Task: estimate the r2SCAN meta-GGA result for a Zn atom (bonded to 4 O at 1.92 to 2.09 Å) in amorphous InGaZnO4 (cooled at 270 K/ps) (defect-free, quenched sample 2) (remark: such values missed their lab check; a learned potential made the glass; the sign means little, as η is near 1).
Answer: ⁶⁷Zn quadrupole coupling C_Q (eQV_zz/h) 23.2 MHz and electric field gradient asymmetry parameter 0.98